First-principles data

At the MACE-MPA-0 (machine-learned potential) level, ScPt3Ga3 [R-3] shows a stiffness matrix element C44 of 42.03 GPa, a Poisson's ratio (Voigt–Reuss–Hill average) of 0.336, a polycrystalline longitudinal sound velocity of 3.936 km s⁻¹, a transverse sound velocity v_t of the polycrystalline aggregate of 1.956 km s⁻¹ and a Debye temperature derived from elastic moduli of 254.8 K.

According to PET-MAD-S 1.6 (machine-learned potential), TaAu4 [No. 139] has a stiffness matrix element C44 of 41.06 GPa, a Poisson's ratio (Voigt–Reuss–Hill average) of 0.383, a polycrystalline longitudinal sound velocity of 3.137 km s⁻¹, a transverse sound velocity v_t of the polycrystalline aggregate of 1.369 km s⁻¹ and a Debye temperature derived from elastic moduli of 176.9 K.

At the PET-OMAD-S (machine-learned potential) level, CaPdAgSi2 [No. 119] shows a stiffness matrix element C44 of 49.04 GPa, a Poisson's ratio (Voigt–Reuss–Hill average) of 0.315, a polycrystalline longitudinal sound velocity of 5.154 km s⁻¹, a transverse sound velocity v_t of the polycrystalline aggregate of 2.681 km s⁻¹ and a Debye temperature derived from elastic moduli of 342.9 K.

According to EAM (force field), Pt4CuAl3 [No. 69] (remark: doubtful: it relaxed to a cell whose proportions differ from the given one's by over 8%) has a stiffness matrix element C44 of 71.62 GPa, a Poisson's ratio (Voigt–Reuss–Hill average) of 0.368, a polycrystalline longitudinal sound velocity of 4.510 km s⁻¹, a transverse sound velocity v_t of the polycrystalline aggregate of 2.058 km s⁻¹ and a Debye temperature derived from elastic moduli of 282.8 K.

According to DFT-PBEsol, MnAlGe [No. 107] has a stiffness matrix element C44 of 158.1 GPa, a Poisson's ratio (Voigt–Reuss–Hill average) of 0.202, a polycrystalline longitudinal sound velocity of 6.988 km s⁻¹, a transverse sound velocity v_t of the polycrystalline aggregate of 4.269 km s⁻¹ and a Debye temperature derived from elastic moduli of 600.9 K.

According to PET-OMat-S (machine-learned potential), YSc2Al [No. 99] has a stiffness matrix element C44 of 51.01 GPa, a Poisson's ratio (Voigt–Reuss–Hill average) of 0.274, a polycrystalline longitudinal sound velocity of 5.209 km s⁻¹, a transverse sound velocity v_t of the polycrystalline aggregate of 2.907 km s⁻¹ and a Debye temperature derived from elastic moduli of 332.9 K.

According to PET-OMAD-S (machine-learned potential), K2AuBr4 [P4/mmm] has a stiffness matrix element C44 of 6.72 GPa, a Poisson's ratio (Voigt–Reuss–Hill average) of 0.239, a polycrystalline longitudinal sound velocity of 2.326 km s⁻¹, a transverse sound velocity v_t of the polycrystalline aggregate of 1.363 km s⁻¹ and a Debye temperature derived from elastic moduli of 140.4 K.

At the MACE-MPA-0 (machine-learned potential) level, Hf4BiAsP2 [No. 187] shows a stiffness matrix element C44 of 113.6 GPa, a Poisson's ratio (Voigt–Reuss–Hill average) of 0.265, a polycrystalline longitudinal sound velocity of 4.547 km s⁻¹, a transverse sound velocity v_t of the polycrystalline aggregate of 2.570 km s⁻¹ and a Debye temperature derived from elastic moduli of 313.1 K.